According to DD-PBE0 on r2SCAN+rVV10 geometries, a perovskite-type SrTiO3/BaZrO3 superlattice with (110) interfaces (P2 phase, 2/2 stacking of cation planes, no applied stress) (remark: not checked against measurements; its symmetry isn't settled) has a calculated band-gap energy of 4.15 eV.